Calculated properties

r2SCAN run on tin germanide (Sn5Ge7) (P2, monoclinic) finished: mean density of states in a window of roughly ±0.4 eV centred on EF = 0.058 states/eV per atom
r2SCAN+D3(BJ) run on As2SO (P-1, triclinic) finished: mean density of states in a window of roughly ±0.4 eV centred on EF = 0.096 states/eV per atom, polycrystalline shear modulus in the Voigt-Reuss-Hill approximation = 13.90 GPa, VRH-averaged elastic modulus E = 34.22 GPa, ω_max(Γ) of the simulation cell = 628.9 1/cm, νH = 0.231
r2SCAN run on ZnCuY2As2O2 (P-4m2, tetragonal), neutral antisite Cu on the Y sublattice (Cu_{Y}), supercell of 32 atoms finished: mean density of states in a window of roughly ±0.4 eV centred on EF = 0.316 states/eV per atom
PBEsol run on Ti-Ta-Nb-Ru compound Ti2Ta2NbRu5 (P4/mmm, tetragonal), Fe replacing Ru (Fe_{Ru}) (13-fold site), 1 of 20 replaced finished: mean density of states in a window of roughly ±0.4 eV centred on EF = 0.666 states/eV per atom, spin polarization P close to the Fermi level = 1.14 %, net μ_spin per cell = 1.57 μ_B, largest on-site spin moment = 1.549 μ_B
PBEsol run on yttrium nickel silicide (Y2NiSi3) (P6/mmm, hexagonal) finished: mean density of states in a window of roughly ±0.4 eV centred on EF = 0.389 states/eV per atom
PBEsol run on niobium silver germanide (NbAgGe2) (P4/nmm, tetragonal) finished: mean density of states in a window of roughly ±0.4 eV centred on EF = 0.308 states/eV per atom
HSE06 run on Pt-Cu compound Pt3Cu5 (Cmmm, orthorhombic) finished: mean density of states in a window of roughly ±0.4 eV centred on EF = 0.358 states/eV per atom
r2SCAN run on Sc-Ni-In compound Sc3Ni8In (R3m, rhombohedral) finished: mean density of states in a window of roughly ±0.4 eV centred on EF = 0.795 states/eV per atom